First-principles data

Calculations on oxygen vacancy near the GeO2/Ge(001) interface (distance to interface 2 = 3.5 Å, in a-GeO2, Ge coordination number 2) with hybrid DFT (HSE06) (remark: one site in one model; one charge is only metastable; this method missed its lab check; includes rebonding) yield an unrelaxed charge transition level (-1 → 0, initial-state geometry) with respect to the valence band top of Ge of -0.03 eV, a Franck-Condon shift in the final state of the -1 → 0 charge transition of 0.98 eV and a ΔQ (0/-1) of 10.0 amu^½ Å.